Calculations on a surface Co atom (bonded to 9 Co, and to O and Cl of the adsorbate; 0.2 Å above the adsorbate-free surface's top heavy atom) beside intact adsorbed MoOCl4 on bare Co(0001) (coverage 1.19 per nm²) with r2SCAN+rVV10 (remark: at best metastable, as a reacted form is lower) yield a length of the shortest cobalt–cobalt bond of 2.43 Å, a longest Co-Co bond distance of 2.55 Å, a Co–O bond length to the adsorbate of 2.06 Å and a Co–Cl bond length to the adsorbate of 2.47 Å.